Relaxed structures from a DFT study of the In vacancy at the P core of the perfect 60° dislocation in InP (F-43m)

They can include metastable forms and reference structures, such as a clean host or a free molecule. Learned potentials proposed many of the starting structures, and made any amorphous part.

The defect in the dipole's cell (In287P288, charge +3), relaxed in r2SCAN:
575
Lattice="19.6787 -20.5315 -0.9592 23.5939 20.5315 0.4259 0 0 16.707" pbc="T T T"
P 25.747 -0.472 -0.306
P 23.933 -3.847 -0.026
In 19.003 -2.991 -0.038
In 26.349 -2.988 -0.028
P 21.721 -7.26 0.142
In 24.129 -6.409 0.114
P 16.644 -3.873 0.067
P 31.586 -3.567 0.104
P 21.532 -17.548 0.184
In 16.814 -16.718 0.241
In 23.986 -16.67 0.17
P 24.15 -14.103 0.215
In 19.355 -13.259 0.243
In 26.596 -13.266 0.238
P 26.654 -10.677 0.208
In 21.792 -9.822 0.202
In 29.086 -9.794 0.243
P 29.1 -7.183 0.16
In 16.905 -6.417 0.203
In 31.53 -6.223 0.206
P 16.968 -14.167 0.311
P 19.395 -10.701 0.255
In 14.644 -9.925 0.323
P 14.573 -7.4 0.279
In 12.282 -3.068 0.341
In 34.217 -2.901 0.402
P 12.244 -10.721 0.504
In 9.883 -6.496 0.614
P 42.201 -0.485 0.555
In 37.484 0.416 0.592
P 7.477 -7.284 0.724
P 9.94 -3.978 0.725
P 35.012 -0.423 0.676
P 38.005 2.938 0.747
In 5.414 -2.928 0.838
In 8.734 0.342 0.862
In 33.447 4.052 0.922
In 35.855 7.29 0.863
P 6.179 -0.457 1.019
P 33.439 6.559 0.982
In 1.391 0.444 1.069
P 31.089 3.17 1.061
In 31.043 10.719 1.075
P 12.76 -0.66 1.187
P 9.219 2.876 1.162
In 11.806 3.596 1.222
In 28.663 7.358 1.161
P 28.645 9.89 1.184
P 11.773 6.253 1.305
P 26.312 6.421 1.299
In 14.183 7.209 1.33
P 14.215 9.825 1.273
P 21.489 9.789 1.336
In 16.653 10.665 1.328
In 23.887 10.674 1.291
P 23.979 13.236 1.32
P 16.744 13.25 1.326
In 26.372 14.145 1.258
P 26.602 16.697 1.343
P 16.755 2.927 1.443
In 26.434 3.872 1.362
P 19.089 6.352 1.394
In 21.496 7.221 1.373
In 19.192 14.082 1.355
P 19.436 16.646 1.418
In 21.898 17.529 1.413
P 24.089 2.951 1.484
In 19.187 3.779 1.486
In 17.108 0.385 1.615
P 29.314 -0.424 1.735
In 24.489 0.418 1.739
P 22.111 -0.47 1.764
In 22.646 -2.993 2.026
In 31.422 0.847 2.027
P 20.256 -3.856 2.064
P 27.684 -3.801 2.093
In 30.129 -2.897 2.132
P 14.801 -0.766 2.12
P 25.383 -7.244 2.211
In 20.489 -6.41 2.219
In 27.807 -6.378 2.23
P 17.948 -17.599 2.32
In 20.36 -16.672 2.269
P 20.533 -14.115 2.326
In 22.947 -13.236 2.294
P 23.002 -10.671 2.289
P 30.284 -10.72 2.345
In 18.197 -9.842 2.339
In 25.424 -9.819 2.282
P 18.107 -7.289 2.293
P 32.742 -7.162 2.316
P 13.33 -4.298 2.321
In 15.571 -3.216 2.294
In 15.815 -13.278 2.4
P 15.821 -10.74 2.422
In 13.421 -6.769 2.438
In 35.217 -6.396 2.45
P 35.41 -3.817 2.496
In 37.929 -3.008 2.545
In 11.027 -9.938 2.609
In 41.042 0.403 2.636
P 11.001 -7.427 2.676
P 38.588 -0.5 2.671
In 6.309 -6.442 2.823
In 8.804 -3.142 2.83
In 34.057 0.667 2.804
In 36.948 3.903 2.844
P 6.418 -3.902 2.925
P 37.014 6.43 2.935
P 34.556 3.151 2.989
P 9.627 -0.695 3.11
P 2.571 -0.44 3.145
In 5.074 0.448 3.129
In 32.248 7.352 3.084
P 32.205 9.865 3.149
P 11.803 -0.983 3.209
P 5.5 2.988 3.222
In 8.009 3.766 3.242
In 29.907 4.032 3.16
P 29.858 6.541 3.236
P 8.117 6.356 3.292
In 13.014 10.745 3.345
In 27.454 10.717 3.283
P 27.509 13.259 3.338
P 15.452 6.381 3.447
In 10.571 7.194 3.361
In 25.103 7.265 3.39
P 17.873 9.807 3.423
P 25.077 9.819 3.373
In 20.294 10.658 3.424
P 20.391 13.226 3.438
In 22.81 14.104 3.415
In 25.499 17.584 3.449
P 13.133 2.898 3.508
P 27.633 3.001 3.455
In 15.567 3.806 3.547
P 22.722 6.377 3.464
In 17.878 7.233 3.474
P 23.07 16.662 3.489
P 20.472 2.947 3.596
In 22.862 3.819 3.556
P 18.422 -0.483 3.797
In 20.83 0.402 3.808
In 28.062 0.49 3.78
P 25.738 -0.475 3.855
P 23.925 -3.847 4.136
In 26.342 -2.991 4.14
In 13.738 0.485 4.117
In 19.07 -2.977 4.152
In 23.973 -16.65 4.335
P 21.717 -7.263 4.309
P 29.1 -7.184 4.334
In 24.124 -6.409 4.283
P 31.586 -3.568 4.28
In 12.149 -3.349 4.308
P 21.524 -17.542 4.351
In 16.811 -16.716 4.411
P 24.142 -14.088 4.383
In 19.351 -13.26 4.417
In 26.588 -13.254 4.398
P 19.388 -10.701 4.425
P 26.651 -10.67 4.376
In 21.786 -9.825 4.373
In 29.086 -9.796 4.415
In 16.949 -6.511 4.428
In 31.53 -6.225 4.381
P 16.77 -3.973 4.375
P 16.962 -14.164 4.48
In 14.653 -9.969 4.551
P 14.607 -7.451 4.552
In 34.219 -2.902 4.578
P 12.244 -10.742 4.675
P 42.181 -0.483 4.715
In 9.843 -6.589 4.785
In 37.487 0.417 4.766
P 7.435 -7.325 4.901
P 9.829 -4.07 4.921
P 35.015 -0.424 4.852
P 38.002 2.94 4.921
In 35.853 7.272 5.04
In 5.446 -2.937 5.052
In 33.443 4.045 5.099
P 6.249 -0.456 5.245
In 1.358 0.453 5.202
P 31.086 3.164 5.235
P 33.435 6.551 5.156
In 8.799 0.396 5.321
In 28.657 7.343 5.339
In 31.024 10.682 5.256
P 9.263 2.918 5.383
P 28.628 9.872 5.362
In 26.377 14.148 5.439
In 26.434 3.868 5.537
P 11.781 6.298 5.492
P 26.307 6.414 5.475
In 14.207 7.227 5.525
P 14.219 9.835 5.452
P 21.497 9.806 5.513
In 16.659 10.672 5.506
In 23.896 10.684 5.467
P 23.983 13.244 5.498
P 16.744 13.255 5.501
In 19.192 14.084 5.527
P 26.622 16.702 5.529
In 11.819 3.689 5.557
P 19.113 6.385 5.576
In 21.519 7.244 5.552
P 19.43 16.647 5.588
In 21.889 17.53 5.571
P 16.85 2.953 5.673
P 24.088 2.952 5.657
In 19.263 3.824 5.681
P 22.124 -0.47 5.925
P 29.308 -0.426 5.907
In 17.298 0.418 5.926
In 24.499 0.419 5.905
In 22.678 -2.989 6.21
P 14.925 -0.525 6.157
In 31.42 0.84 6.194
P 20.298 -3.859 6.252
P 27.678 -3.799 6.264
In 30.126 -2.897 6.305
In 20.355 -16.674 6.443
P 25.379 -7.242 6.383
In 20.513 -6.415 6.401
In 27.803 -6.375 6.402
In 15.539 -3.045 6.394
P 17.942 -17.594 6.495
P 20.529 -14.115 6.502
In 22.942 -13.234 6.472
P 22.997 -10.669 6.464
P 30.283 -10.707 6.522
In 18.217 -9.872 6.536
In 25.419 -9.816 6.455
P 18.146 -7.325 6.514
P 32.744 -7.157 6.493
P 13.252 -4.051 6.487
In 15.822 -13.311 6.589
P 15.846 -10.78 6.626
In 13.394 -6.587 6.606
In 35.22 -6.393 6.628
P 35.413 -3.815 6.673
In 37.933 -3.006 6.722
In 11.054 -9.94 6.78
P 11.023 -7.423 6.846
P 38.59 -0.498 6.847
In 41.044 0.405 6.81
In 6.31 -6.449 7.01
In 34.054 0.663 6.98
In 36.946 3.896 7.024
P 6.45 -3.905 7.133
In 8.858 -3.174 7.104
P 37.014 6.422 7.117
In 4.946 0.484 7.248
P 34.552 3.147 7.167
P 2.491 -0.435 7.284
In 29.91 4.029 7.337
In 32.256 7.353 7.26
P 32.222 9.868 7.325
P 5.484 3.007 7.379
In 7.984 3.827 7.443
P 29.865 6.539 7.412
P 8.105 6.4 7.459
In 27.453 10.717 7.463
In 13.015 10.753 7.525
P 27.507 13.26 7.52
P 9.711 -0.757 7.641
P 27.635 3.001 7.631
P 15.452 6.376 7.636
P 22.733 6.39 7.644
In 10.564 7.214 7.559
In 25.113 7.272 7.568
P 17.87 9.808 7.602
P 25.077 9.824 7.552
In 20.291 10.658 7.602
P 20.382 13.224 7.614
In 22.798 14.1 7.589
In 25.454 17.582 7.603
P 13.131 2.865 7.718
In 15.577 3.801 7.743
In 22.892 3.836 7.74
In 17.88 7.235 7.658
P 23.039 16.658 7.655
P 20.511 2.961 7.789
P 18.56 -0.463 8.036
P 25.739 -0.474 8.031
In 20.936 0.424 8.01
In 28.064 0.49 7.957
In 13.746 0.407 8.195
P 23.938 -3.847 8.324
In 19.092 -2.982 8.325
In 26.351 -2.988 8.321
P 21.521 -17.544 8.525
In 23.968 -16.653 8.514
P 21.727 -7.263 8.498
P 29.098 -7.172 8.508
In 24.133 -6.41 8.466
P 16.749 -3.9 8.47
P 31.585 -3.563 8.455
In 16.813 -16.721 8.598
P 24.14 -14.089 8.558
In 19.357 -13.269 8.605
In 26.58 -13.242 8.584
P 19.399 -10.712 8.624
P 26.648 -10.659 8.552
In 21.794 -9.827 8.558
In 29.081 -9.779 8.59
In 16.937 -6.452 8.586
In 31.531 -6.218 8.557
P 16.967 -14.17 8.676
In 14.65 -9.932 8.704
P 14.595 -7.403 8.682
In 12.167 -3.448 8.671
In 34.22 -2.9 8.755
P 11.612 -0.943 8.816
P 12.25 -10.731 8.86
P 42.178 -0.486 8.891
In 37.488 0.416 8.945
In 9.829 -6.698 8.97
P 35.015 -0.421 9.03
P 7.411 -7.367 9.082
P 9.831 -4.205 9.146
P 38.002 2.939 9.102
In 5.349 -2.942 9.203
In 35.858 7.281 9.219
In 33.446 4.05 9.277
P 33.44 6.556 9.336
P 5.954 -0.428 9.379
In 1.354 0.453 9.389
P 31.088 3.169 9.416
In 31.015 10.646 9.43
In 8.37 0.473 9.458
P 9.177 2.922 9.545
In 28.656 7.33 9.515
P 28.617 9.855 9.54
P 14.213 9.831 9.629
In 23.889 10.681 9.646
In 26.354 14.14 9.614
In 26.441 3.865 9.717
P 11.762 6.274 9.665
P 26.305 6.409 9.654
In 14.187 7.219 9.71
In 21.52 7.245 9.731
P 21.492 9.806 9.692
In 16.653 10.669 9.687
P 23.965 13.239 9.674
P 16.742 13.252 9.68
In 19.19 14.082 9.707
P 26.548 16.694 9.692
P 24.097 2.95 9.842
In 11.77 3.643 9.764
P 19.115 6.39 9.756
P 19.43 16.645 9.767
In 21.89 17.527 9.755
P 16.857 2.959 9.86
In 19.267 3.83 9.86
P 22.154 -0.465 10.14
P 29.31 -0.422 10.086
In 17.348 0.429 10.11
In 24.523 0.42 10.099
P 14.993 -0.515 10.259
P 20.293 -3.856 10.439
P 27.683 -3.797 10.447
In 22.678 -2.992 10.392
In 31.423 0.845 10.374
In 30.129 -2.893 10.485
In 20.363 -16.682 10.627
P 23.007 -10.673 10.646
In 25.426 -9.815 10.639
P 25.386 -7.241 10.566
In 20.507 -6.411 10.581
In 27.808 -6.374 10.584
In 15.6 -3.015 10.555
P 17.951 -17.606 10.674
P 20.539 -14.124 10.685
In 22.951 -13.239 10.655
P 30.278 -10.692 10.69
In 18.205 -9.842 10.709
P 18.125 -7.287 10.679
P 32.742 -7.153 10.669
P 13.385 -4.169 10.722
In 15.817 -13.271 10.767
P 15.825 -10.73 10.804
In 13.43 -6.678 10.813
In 35.219 -6.393 10.806
P 35.412 -3.815 10.851
In 37.932 -3.008 10.901
In 11.054 -9.95 10.976
P 11.036 -7.438 11.044
P 38.592 -0.502 11.026
In 41.048 0.397 10.993
P 11.452 -0.847 11.148
In 6.275 -6.481 11.182
In 8.682 -3.204 11.19
In 34.058 0.668 11.159
In 36.949 3.905 11.203
P 6.312 -3.946 11.284
P 34.556 3.154 11.347
P 37.016 6.434 11.298
In 32.257 7.352 11.442
P 9.316 -0.724 11.481
P 2.452 -0.436 11.493
In 4.893 0.491 11.508
In 29.912 4.032 11.519
P 32.221 9.866 11.506
P 5.463 3.008 11.565
In 7.964 3.826 11.637
P 8.096 6.405 11.637
P 29.865 6.541 11.593
In 27.442 10.701 11.641
In 10.553 7.231 11.723
In 25.108 7.264 11.748
P 25.066 9.814 11.73
In 13.012 10.757 11.702
P 27.476 13.239 11.694
P 27.638 3.001 11.814
P 15.441 6.377 11.811
P 22.728 6.384 11.823
In 17.868 7.229 11.836
P 17.867 9.805 11.781
In 20.288 10.655 11.783
P 20.381 13.222 11.795
In 22.796 14.098 11.774
P 23.038 16.656 11.843
In 25.455 17.577 11.808
P 13.097 2.879 11.896
In 15.541 3.796 11.921
In 22.885 3.831 11.919
P 20.501 2.962 11.972
In 28.072 0.491 12.142
P 18.538 -0.455 12.24
P 25.749 -0.473 12.224
In 20.914 0.426 12.204
In 13.691 0.385 12.29
P 23.936 -3.848 12.507
In 19.075 -2.973 12.51
In 26.351 -2.989 12.503
In 24.133 -6.411 12.645
P 31.587 -3.562 12.634
In 12.031 -3.181 12.591
P 21.521 -17.548 12.714
In 23.97 -16.656 12.709
P 24.146 -14.091 12.745
P 26.652 -10.661 12.736
In 21.796 -9.827 12.733
P 21.726 -7.264 12.673
P 29.101 -7.177 12.69
In 31.531 -6.219 12.736
P 16.731 -3.871 12.674
In 16.818 -16.723 12.768
P 16.971 -14.17 12.835
In 19.36 -13.264 12.777
In 26.59 -13.245 12.77
P 19.398 -10.704 12.787
In 29.087 -9.789 12.774
In 16.929 -6.42 12.766
In 14.648 -9.902 12.913
P 14.59 -7.371 12.933
In 34.222 -2.899 12.933
P 12.255 -10.724 13.053
In 9.852 -6.569 13.126
P 42.168 -0.488 13.086
In 37.494 0.415 13.123
P 7.444 -7.318 13.249
P 35.02 -0.422 13.206
P 9.79 -4.055 13.255
P 38.006 2.939 13.277
In 5.388 -2.925 13.419
In 35.862 7.288 13.404
P 6.085 -0.437 13.541
In 33.449 4.055 13.458
P 33.443 6.562 13.518
In 1.34 0.451 13.601
P 31.09 3.175 13.596
In 31.032 10.689 13.608
In 8.608 0.395 13.733
P 9.209 2.92 13.693
In 28.662 7.347 13.694
P 28.634 9.876 13.716
P 11.755 6.321 13.817
P 26.311 6.416 13.832
P 14.214 9.839 13.804
In 23.886 10.677 13.826
In 26.362 14.143 13.801
In 26.439 3.869 13.896
P 19.1 6.371 13.931
In 14.181 7.227 13.888
In 21.504 7.233 13.908
P 21.489 9.797 13.87
In 16.653 10.669 13.866
P 23.971 13.237 13.856
P 16.742 13.253 13.858
In 19.189 14.081 13.887
P 19.426 16.644 13.948
P 26.58 16.695 13.887
In 21.884 17.525 13.941
P 16.808 2.946 14.029
P 24.094 2.951 14.021
In 11.791 3.702 13.989
In 19.216 3.802 14.033
In 17.073 0.367 14.204
P 22.142 -0.467 14.322
P 29.314 -0.422 14.269
In 24.514 0.42 14.282
P 20.281 -3.854 14.62
P 27.684 -3.799 14.626
In 22.667 -2.992 14.572
P 14.676 -0.405 14.56
In 31.424 0.849 14.554
P 25.384 -7.245 14.745
In 15.466 -2.855 14.662
In 30.13 -2.894 14.663
In 20.362 -16.678 14.81
In 22.952 -13.24 14.836
P 23.004 -10.673 14.825
In 25.426 -9.82 14.82
P 18.129 -7.288 14.843
P 32.743 -7.155 14.847
In 20.507 -6.407 14.754
In 27.807 -6.377 14.762
P 13.177 -3.888 14.809
P 17.948 -17.598 14.853
P 20.537 -14.12 14.861
In 15.825 -13.301 14.933
P 30.283 -10.706 14.878
In 18.213 -9.84 14.878
P 15.849 -10.769 14.961
In 13.353 -6.432 14.967
In 35.219 -6.393 14.984
P 35.413 -3.814 15.029
In 11.057 -9.885 15.145
In 37.934 -3.007 15.083
P 11.017 -7.364 15.209
P 38.593 -0.499 15.209
In 41.049 0.402 15.186
In 34.057 0.665 15.333
In 6.329 -6.417 15.358
In 8.85 -2.967 15.391
In 36.95 3.899 15.378
P 6.486 -3.882 15.46
P 34.558 3.149 15.522
P 37.019 6.426 15.474
P 9.899 -0.684 15.578
In 32.262 7.377 15.619
P 2.507 -0.442 15.669
In 4.983 0.455 15.664
P 5.488 2.99 15.744
In 29.914 4.043 15.696
P 32.232 9.894 15.682
In 7.997 3.805 15.782
P 8.112 6.388 15.818
P 29.871 6.555 15.77
In 27.458 10.726 15.816
P 13.017 2.619 15.947
In 10.574 7.21 15.91
In 25.105 7.268 15.923
P 25.081 9.822 15.905
In 13.013 10.753 15.88
P 27.526 13.269 15.869
P 27.64 3.007 15.99
In 15.338 3.705 16.03
P 15.42 6.325 15.974
P 22.724 6.378 15.997
In 17.837 7.2 16.006
P 17.86 9.784 15.956
In 20.279 10.645 15.959
P 20.379 13.214 15.972
In 22.795 14.095 15.951
P 23.042 16.654 16.021
In 25.459 17.58 15.983
P 20.478 2.947 16.137
In 22.865 3.821 16.093
P 18.444 -0.484 16.324
In 28.069 0.496 16.319
In 20.838 0.404 16.355
